Computed values

compound & symmetry & case & method & HSE06+G0W0 band gap [eV] & G0W0/HSE06 lowest spin-allowed direct bandgap [eV] & energy separation between spin-up and spin-down conduction band minima from one-shot GW on HSE06 [eV] & VBM spin splitting (G0W0, HSE06 starting point) [eV] \\
\hline
Al3MoO6 & R3 & start: HSE06 & G₀W₀@HSE06 & 4.94 & 5.01 & 0.00 & 0.00 \\
B6O12Tc & P-1 & start: HSE06 & G₀W₀@HSE06 & 2.38 & 2.39 & 0.36 & 1.28 \\
NiSeO4 & Cmcm & start: HSE06 & G₀W₀@HSE06 & 5.67 & 6.06 & 0.00 & 0.00 \\